DFT results

Within r2SCAN+rVV10 on rescaled r2SCAN geometries, the bound H–vacancy pair, with the vacancy on the Al site, in Al3Sc in #221 (remark: not checked against measurements) is found to have a log10 of the vacancy concentration per host atom required to trap 50% of the H at 100 °C of -9.4, a log10 of the vacancy concentration per host atom required to trap 50% of the H at 400 °C of -5.4 and a log10 of the vacancy concentration per host atom required to trap 50% of the H at 800 °C of -3.5.